crystal & system & functional & remark & result \\
\hline
bare W(110) surface & reaction Hf(NMe2)4 → Hf(NMe2)3* + NMe2* (Hf(NMe2)4 = tetrakis(dimethylamido)hafnium) at a full inhibitor layer of CF3C2H4SH (bound by CF3C2H4SH → C3H4SF3* + ½ H2; 6.1 per nm²), 1.48 nm² cell, gas at 10 Pa & transition-state theory on r2SCAN+rVV10 & not checked against measurements; a surface atom is drawn up, over an unknown barrier; from a constrained structure, not a true saddle; the final products' energy is unknown; with estimated vibrations & log10 of the net rate per site in s⁻¹, ignoring competing reactions (150 °C) -110.4; log10 of the net rate per site in s⁻¹, ignoring competing reactions (250 °C) -90.6; log10 of the net rate per site in s⁻¹, ignoring competing reactions (350 °C) -77.2 \\
monoclinic HfO$_{2}$(001) (aminated, bridging NH$_{2}$: 3.8 nm⁻², bridging OH: 3.8 nm⁻²) & reaction O-H* + MoO2Cl2 → O-MoO2Cl* + HCl at a full inhibitor layer of aniline (bound by aniline + NH2* → C6H6N* + NH3; 3.8 per nm²), 1.06 nm² cell, gas at 10 Pa & transition-state theory on rev-vdW-DF2//r2SCAN+rVV10 & not checked against measurements; from a constrained structure, not a true saddle; other bonds change too; the slab has a lower form; with estimated vibrations & log10 of the net rate per site in s⁻¹, ignoring competing reactions (250 °C) -14.6; log10 of the net rate per site in s⁻¹, ignoring competing reactions (400 °C) -11.5; log10 of the net rate per site in s⁻¹, ignoring competing reactions (550 °C) -9.5 \\
bare Ru(0001) surface & reaction Ru(acac)3 → Ru(acac)2* + acac* (Ru(acac)3 = tris(acetylacetonato)ruthenium) at a full inhibitor layer of (dimethylamino)trimethylsilane (bound by SiMe3(NMe2) → SiC5H14N* + ½ H2; 1.9 per nm²), less one molecule per cell,, 1.57 nm² cell, gas at 10 Pa & transition-state theory on optB88-vdW//r2SCAN+rVV10 & not checked against measurements; the product can fall back, so it assumes a further step that takes 1 s; with estimated vibrations & log10 of the net rate per site in s⁻¹, ignoring competing reactions (150 °C) 3.6; log10 of the net rate per site in s⁻¹, ignoring competing reactions (250 °C) 1.6; log10 of the net rate per site in s⁻¹, ignoring competing reactions (350 °C) -0.5 \\
a-Al$_{2}$O$_{3}$ (7.2 OH/nm²) & reaction O-[C3H9Si]* + MoO2(acac)2 → O-MoO(acac)2(O[C3H9Si])* (MoO2(acac)2 = bis(acetylacetonato)dioxomolybdenum) at a full inhibitor layer of (dimethylamino)trimethylsilane (bound by SiMe3(NMe2) + H* → SiC3H9* + C2H7N; 2.7 per nm²), less one molecule per cell,, 1.11 nm² cell, gas at 10 Pa & transition-state theory on optB88-vdW//r2SCAN+rVV10 & not checked against measurements; an unconfirmed saddle; crowded by its periodic images; one patch of a glass that a learned potential made; the slab has a lower form; with estimated vibrations & log10 of the net rate per site in s⁻¹, ignoring competing reactions (150 °C) -17.4; log10 of the net rate per site in s⁻¹, ignoring competing reactions (250 °C) -11.7; log10 of the net rate per site in s⁻¹, ignoring competing reactions (350 °C) -9.9 \\